When YErPd2As2P2 (No. 99) (1 + 1 superlattice) is calculated with GGA-PBEsol, the largest local magnetic moment (spin contribution) is 2.527 Bohr magnetons.